crystal	symmetry	system	functional	remark	Mg 2p binding energy shift with respect to the pristine bulk [eV]	initial-state contribution to the Mg 2p core-level shift relative to the perfect crystal [eV]	ΔE$_{B}$(Mg 2p) due to final-state effects (vs. the pristine host) [eV]
magnesium oxide (MgO)	Fm$\bar{3}$m	complex of magnesium-site aluminum and a vacancy on the oxygen sublattice (Al$_\text{Mg}$–V$_\text{O}$), charge +1, atom: Mg with 5 O at 2.08 to 2.12 Å, 2.1 Å from the defect	r²SCAN ΔSCF	such values missed their lab check, which had only other elements; the frozen core may make Mg's shifts 10 to 20% too large	0.07	0.41	-0.34